CaBe2CS(11-20) [No. 156] (6.9 Å slab) was studied in HSE06@PBE, where its electron affinity equals 1.3 eV.

FeCoNi2B2 [No. 42] was studied in SevenNet-0 (machine-learned potential), where its volume equals 9 Å³/atom.

Within HSEsol, the (100) surface of In2AsSb [Pmn21] (9.1 Å film) is found to have an electron affinity of 3.9 eV.

Fe3RuZn2Ge2 [I4mm] was studied in PBE, where its net magnetic moment equals 0.3 μB/atom.

wurtzite aluminum phosphide [No. 186] was studied in PBE0, where its computed widest gap near the Fermi level equals 3.438 eV and its computed gap between filled and empty levels equals 3.438 eV. In the lab, AlP (F-43m) shows a band gap of 2.45 eV (300 K).

Within vdW-DF-C09, strontium zinc oxide(001) [No. 62] (11.3 Å slab) is found to have an electron affinity of 3.1 eV.

rock-salt magnesium oxide(001) (6.3 Å slab) was studied in r²SCAN, where its electron affinity equals 1.3 eV. When MgO (Fm-3m) is measured, the electron affinity is 1 eV.

Within r²SCAN, In4ScAlAs2N4 [No. 156] is found to have a density of states within about 0.4 eV of the Fermi level of 0.164 states/eV per atom and an energy of mixing from In4ScAlN6 and In4ScAlAs6 in the P3m1 structure of 252.6 meV/atom.

TiAu2 [No. 139] was studied in PBEsol, where its net magnetic moment equals 0.1 μB/atom.

PtNiSi2(110) [No. 99] (9.2 Å slab) was studied in PBEsol, where its work function equals 4.9 eV.

Within rSCAN, SnPbSi3Ge5 [No. 8] is found to have a computed band gap of 0.0 eV.

La on the Ce site (La_{Ce}) in cerium hexaboride [No. 221] (1/4 substitution) was studied in r2SCAN+rVV10 (remark: doubtful), where its density of states within about 0.4 eV of the Fermi level equals 0.569 states/eV per atom, its spin polarisation near the Fermi level equals 63.90 %, its net spin moment of the cell equals 1.811 μB and its largest spin moment on one atom equals 0.579 μB.

Within r2SCAN+D3(BJ), W3MoS4Te4 [No. 6] is found to have a mean distance from Te to its 3 nearest neighbours of 2.707 Å.

Within PBE, an ultrathin sheet of ordered Sn0.5Ge0.5Te2 is found to have a density of states within about 0.4 eV of the Fermi level of 0.637 states/eV per atom.

SnSi6C [No. 1] was studied in GFN1-xTB (tight binding), where its computed gap between filled and empty levels equals 0.000 eV.

The (100) surface of Ga4AlSb5 [Imm2] (8.8 Å film) was studied in LDA, where its electron affinity equals 4.1 eV.

ordered TiSi0.5Ge1.5(001) [No. 13] (8.7 Å slab) was studied in PBEsol, where its work function equals 4.0 eV.

Within MACE-MPA-0 (machine-learned potential), the (010) surface of Ni2GeSi [Pmn21] (5.3 Å film) is found to have a surface energy of 1.5 J/m2.

Within PBE+D3, In2Ga4As3N3 [No. 8] is found to have a volume of 18 Å³/atom.

Within PBE, a (100) slab of Pd3In (t_film ≈ 8 Å, surface ∥ parent {110}_tet, Mg replacing the outermost In) is found to have a work function of 4.3 eV.

Mg3Tm [Pm-3m] was studied in PBEsol, where its net magnetic moment equals 0.3 μB/atom.

The (010) surface of In3GaAs2Sb2 [Cm] (11.0 Å film) was studied in HSE06, where its electron affinity equals 4.0 eV.

Within PW91, CoPtSi2 [No. 26] is found to have a density of states within about 0.2 eV of the Fermi level of 0.226 states/eV per atom.

In4GaSb4P [No. 44] was studied in PBEsol, where its density equals 5.551 g/cm³, its mean distance to the nearest neighbour equals 2.665 Å, its lattice constant a equals 4.451 Å, its lattice constant b equals 22.45 Å, its lattice constant c equals 6.270 Å and its mean distance from P to its 4 nearest neighbours equals 2.547 Å.